Computed values

Calculations on a surface Hf atom (bonded to 4 O and 4 F; 2.4 Å below the adsorbate-free surface's top heavy atom; one of 3 alike) beside intact adsorbed SiMe3(NMe2) on fluorinated m-HfO2(-111) slab with 18.3 F atoms per nm² of surface (adsorbed at an areal density of 0.76/nm²) with PBEsol ΔSCF on r²SCAN+rVV10 geometries (remark: its lab check passed, but had no case like this; the surface is metastable, as it has a lower form; a bond of the surface opens; less sure for a transition metal in a compound) yield a XPS chemical shift of Hf 4f7/2 from the substrate component of 0.84 eV.